At the r2SCAN level, monoclinic Se3 Ta2 (space group P2₁/m) (+1.5% biaxial strain parallel to (100)) shows a density of states within about 0.2 eV of the Fermi level of 0.406 states/eV per atom, an energy relative to the unstrained cell of 4.109 meV/atom and a mean in-plane stress, positive in tension of 2.094 GPa. At the PBEsol level, monoclinic Pb7 S1 Te6 (space group C2/m) shows a volume of 32 Å³/atom. According to PBEsol, RuAuF6 (space group P-31c) has a net magnetic moment of 0.4 μB/atom. According to GLLB-SC, monoclinic Cd2 Pb2 S1 Se3 (space group Cm) (under 1.5 GPa) has a calculated smallest direct gap of 1.436 eV. At the HSE06 level, monoclinic C2 Pd2 Pt1 (space group C2) (-1.5% biaxial strain parallel to (010)) shows a volume of 12 Å³/atom. At the r2SCAN level, hexagonal Co1 Ge2 Pt2 Ru1 (space group P6̄m2) shows a lowest optical phonon at the zone centre (negative if imaginary) of -79.24 cm⁻¹. At the PBEsol level, rhombohedral In1 Y4 Zn3 (space group R3̄m) (-2% biaxial strain parallel to (112̄0)) shows a density of states within about 0.2 eV of the Fermi level of 0.968 states/eV per atom, an energy relative to the unstrained cell of 8.704 meV/atom and a mean in-plane stress, positive in tension of -2.959 GPa. At the LDA level, hexagonal Hg1 Se1 Sn1 Te1 (space group P6₃mc) shows a volume of 30 Å³/atom. According to r2SCAN, orthorhombic Nb1 S6 Te2 W3 (space group Imm2) has a density of states within about 0.4 eV of the Fermi level of 0.313 states/eV per atom. At the r2SCAN+D3(BJ) level, 1T-platinum(IV) sulfide (+3% biaxial strain parallel to (101̄0)) shows a hole mass (harmonic mean over directions) of 0.507 m_e, an energy relative to the unstrained cell of 11.70 meV/atom and a mean in-plane stress, positive in tension of 3.269 GPa. At the r2SCAN level, monoclinic Ir1 Rb4 S4 (space group C2/m) (with the lattice vectors of Cs₄IrS₄) (remark: doubtful: the gap is so narrow that the bands may be crossed or inverted) shows a calculated band gap of 0.1 eV. At the rev-vdW-DF2 level, monoclinic Hf1 Pt2 S8 Sn1 (space group P2/m) (with the lattice vectors of HfSnPt₂Se₈) shows a mean electron effective mass of 0.53 m_e. According to WC, trigonal Co1 Fe2 (space group P3̄m1) (-2.4% biaxial strain parallel to (0001)) has a net magnetic moment of 2.2 μB/atom. At the MS-PBEl level, trigonal O6 P2 Ra1 (space group P3̄1m) shows a mean electron effective mass of 0.50 m_e. At the r2SCAN level, In2Al5As4Sb3 (space group R3m) shows a formation energy of -0.4 eV/atom. According to PBEsol, tetragonal Au4 In3 Mn1 (space group I4/mmm) has a density of 13.28 g/cm³, a mean distance to the nearest neighbour of 2.843 Å, a lattice constant a of 4.782 Å, a lattice constant c of 12.99 Å and a mean distance from the In site to its first shell of neighbours of 3.057 Å.